DFT results

Compound & Space group & System & Functional & Remark & Average distance from each atom to its closest neighbor [Å] & Slab thickness d between the centres of the outermost atoms [Å] & Shortest interatomic distance [Å] \\
\hline
(010) Ga2AlAs3 surface & Cmc21 & 10.4 Å thick film & r2SCAN & - & 2.417 & 8.593 & 2.357 \\
(010) 2-MnP4 surface & - & 21.4 Å thick film & PBEsol & doubtful & 2.195 & 19.73 & 2.117 \\